beta-Si<sub>3</sub>N<sub>4</sub>(0001) initially bearing 6.0 × 10¹⁴ F/cm² and 6.0 × 10¹⁴ NH/cm², with one N replaced by 3 F at each of 4.0 × 10¹⁴ sites/cm², reaction N(surface) + 3/2 F2(g) → 3 F(surface) + 1/2 N2(g), 1.50 nm² cell; HSE06//r2SCAN+rVV10 (remark: not checked against measurements; a rebuilt layer, which a real surface needn't reach); mean reaction energy (from zero up to this coverage): -10.32 eV
initially clean Al(111) after adsorption of 14.5 Br atoms per nm², reaction HBr(g) → Br(surface) + 1/2 H2(g), 0.83 nm² cell; rev-vdW-DF2//r2SCAN+rVV10 (remark: r2SCAN+rVV10 missed its lab check; a rebuilt layer, which a real surface needn't reach); mean reaction energy (from zero up to this coverage): -1.26 eV
rearranged form of amorphous SiO2 with OH, after adsorbing 5.5 HCl per nm², reaction HCl(g) → HCl(surface, split or whole), 1.45 nm² cell; HSE06//r2SCAN+rVV10 (remark: not checked against measurements; a rebuilt layer, which a real surface needn't reach; one patch of a glass that a learned potential made); mean reaction energy (from zero up to this coverage): -0.24 eV; mean reaction energy (from 4.1 per nm² up to this coverage): 0.06 eV
hydroxylated wurtzite ZnO(0001) with 5.6 bridging OH per nm², after replacing 3.7 OH per nm² by Cl, reaction OH(surface) + HCl(g) → Cl(surface) + H2O(g), 1.08 nm² cell; rev-vdW-DF2//r2SCAN+rVV10 (remark: not checked against measurements; the polar slab has an unscreened field); mean reaction energy (from zero up to this coverage): -1.01 eV; mean reaction energy (from 1.9 per nm² up to this coverage): -0.93 eV
initially clean Si(100)-p(2×2) with buckled dimers after adsorption of 0.8 HBr molecules per nm², reaction HBr(g) → HBr(surface, split or whole), 1.18 nm² cell; rev-vdW-DF2//r2SCAN+rVV10 (remark: r2SCAN+rVV10 missed its lab check on metals); mean reaction energy (from zero up to this coverage): -2.73 eV
initially clean Cu(100) after adsorption of 3.9 Br atoms per nm², reaction 1/2 Br2(g) → Br(surface), 1.01 nm² cell; rev-vdW-DF2//r2SCAN+rVV10 (remark: r2SCAN+rVV10 missed its lab check); mean reaction energy (from zero up to this coverage): -2.02 eV; mean reaction energy (from 1.0 per nm² up to this coverage): -2.03 eV
hydroxylated β-Ga<sub>2</sub>O<sub>3</sub>(010) slab with initial terminal and bridging OH densities of 5.8 and 5.8 nm⁻², respectively, and Cl in place of 0.7 OH per nm², reaction OH(surface) + 1/2 Cl2(g) → Cl(surface) + 1/2 O2(g) + 1/2 H2(g), 1.37 nm² cell; r2SCAN+rVV10 (remark: not checked against measurements); mean reaction energy (from zero up to this coverage): 0.91 eV
1L-MoS<sub>2</sub> after S → Cl exchange of 1.4 S per nm², reaction S(surface) + 1/2 Cl2(g) → Cl(surface) + 1/2 S2(g), 1.40 nm² cell; HSE06//r2SCAN+rVV10 (remark: not checked against measurements); mean reaction energy (from zero up to this coverage): 1.69 eV
hydroxylated anatase TiO<sub>2</sub>(001) (4.7 nm⁻² terminal OH) with 1.6 nm⁻² adsorbed HF, reaction HF(g) → HF(surface, split or whole), 1.28 nm² cell; r2SCAN+rVV10 (remark: not checked against measurements; a rebuilt layer, which a real surface needn't reach); mean reaction energy (from zero up to this coverage): -1.30 eV; mean reaction energy (from 0.8 per nm² up to this coverage): -1.29 eV
structurally rearranged OH-functionalized amorphous Al<sub>2</sub>O<sub>3</sub> that has adsorbed 5.4 HF molecules per square nanometer, reaction HF(g) → HF(surface, split or whole), 1.11 nm² cell; rev-vdW-DF2//r2SCAN+rVV10 (remark: not checked against measurements; a rebuilt layer, which a real surface needn't reach; one patch of a glass that a learned potential made); mean reaction energy (from zero up to this coverage): -1.22 eV; mean reaction energy (from 3.6 per nm² up to this coverage): -0.96 eV
initially bare m-HfO<sub>2</sub>(-111) after substitution of 6.9 O/nm² by 2 F per O removed, reaction O(surface) + 2 HF(g) → 2 F(surface) + H2O(g), 1.31 nm² cell; r2SCAN+rVV10 (remark: not checked against measurements); mean reaction energy (from zero up to this coverage): -1.92 eV; mean reaction energy (from 5.3 per nm² up to this coverage): -1.40 eV
AlN(10-10), with one OH on each top Al and one H on each top N, after replacing 1.1 OH per nm² by F, reaction OH(surface) + 1/2 F2(g) → F(surface) + 1/2 O2(g) + 1/2 H2(g), 0.93 nm² cell; rev-vdW-DF2//r2SCAN+rVV10 (remark: not checked against measurements; the starting surface has a lower form); mean reaction energy (from zero up to this coverage): -0.69 eV
(111) surface of cubic bixbyite In<sub>2</sub>O<sub>3</sub>, initially clean, after substitution of 2 F for each of 0.6 O atoms per nm², reaction O(surface) + 2 HF(g) → 2 F(surface) + H2O(g), 1.78 nm² cell; RPBE//r2SCAN+rVV10 (remark: not checked against measurements); mean reaction energy (from zero up to this coverage): -1.74 eV
initially clean NiAl(110) after adsorption of 17.3 F atoms per nm², reaction 1/2 F2(g) → F(surface), 0.92 nm² cell; RPBE//r2SCAN+rVV10 (remark: r2SCAN+rVV10 missed its lab check; a rebuilt layer, which a real surface needn't reach); mean reaction energy (from zero up to this coverage): -3.86 eV; mean reaction energy (from 13.0 per nm² up to this coverage): -3.87 eV
initially bare InP(110), after adsorbing 12.2 Cl per nm², reaction 1/2 Cl2(g) → Cl(surface), 1.47 nm² cell; rev-vdW-DF2//r2SCAN+rVV10 (remark: r2SCAN+rVV10 missed its lab check on metals; a rebuilt layer, which a real surface needn't reach); mean reaction energy (from zero up to this coverage): -1.58 eV; mean reaction energy (from 10.9 per nm² up to this coverage): -1.57 eV
initially clean Ir(111) after adsorption of 3.9 H atoms per nm², reaction H(g) → H(surface), 0.76 nm² cell; r2SCAN+rVV10 (remark: this method missed its lab check); mean reaction energy (from zero up to this coverage): -2.96 eV
otherwise bare amorphous InGaZnO<sub>4</sub> slab carrying 6.0 adsorbed HF per nm², reaction HF(g) → HF(surface, split or whole), 1.16 nm² cell; RPBE//r2SCAN+rVV10 (remark: not checked against measurements; a rebuilt layer, which a real surface needn't reach; one patch of a glass that a learned potential made); mean reaction energy (from zero up to this coverage): -1.06 eV; mean reaction energy (from 3.4 per nm² up to this coverage): -0.77 eV
4H-SiC(0001), with one H on each top Si atom, after replacing 6.1 H per nm² by F, reaction H(surface) + 1/2 F2(g) → F(surface) + 1/2 H2(g), 0.98 nm² cell; r2SCAN+rVV10 (remark: this method missed its lab check on metals; on the hexagonally stacked one of this polytype's two terraces); mean reaction energy (from zero up to this coverage): -4.20 eV
initially clean W(110) after adsorption of 1.2 H atoms per nm², reaction H(g) → H(surface), 0.85 nm² cell; rev-vdW-DF2//r2SCAN+rVV10 (remark: r2SCAN+rVV10 missed its lab check); mean reaction energy (from zero up to this coverage): -3.14 eV
initially bare α-MoO3(010), after adsorbing 5.4 HF per nm², reaction HF(g) → HF(surface, split or whole), 1.29 nm² cell; r2SCAN+rVV10 (remark: not checked against measurements; a rebuilt layer, which a real surface needn't reach; the slab may be too thin); mean reaction energy (from zero up to this coverage): -0.54 eV; mean reaction energy (from 3.1 per nm² up to this coverage): -0.67 eV
initially clean Mo(100) after adsorption of 5.1 N atoms per nm², reaction 1/2 N2(g) → N(surface), 0.79 nm² cell; rev-vdW-DF2//r2SCAN+rVV10 (remark: r2SCAN+rVV10 missed its lab check; r2SCAN+rVV10's magnetism here may be an artefact); mean reaction energy (from zero up to this coverage): -2.58 eV; mean reaction energy (from 2.5 per nm² up to this coverage): -2.64 eV
initially bare Ge(100), with buckled dimers (p(2×2)), after adsorbing 6.3 O per nm², reaction O(g) → O(surface), 1.28 nm² cell; RPBE//r2SCAN+rVV10 (remark: r2SCAN+rVV10 missed its lab check on metals; a rebuilt layer, which a real surface needn't reach); mean reaction energy (from zero up to this coverage): -5.26 eV